With PBEsol on HSE06 geometries, we obtain for Fe on Ga's site next to In on Ga's site in wurtzite GaN [P63mc] (charge +1, spin 2, about Cs symmetry, nucleus: Fe with 4 N at 1.89 to 1.94 Å, part of the defect and with the most spin) a spin-up minus spin-down electron count in the atom's Voronoi cell of 3.233 electrons. Calculations on XeF2 on the fluorinated anatase TiO2(101) surface, terminal F 5.2 nm⁻², bridging F 5.2 nm⁻² (molecular adsorption, coverage 0.86 nm⁻²) with rev-vdW-DF2//r2SCAN+rVV10 (remark: not checked against measurements) yield a binding energy to the surface (negative if bound) of -0.24 eV.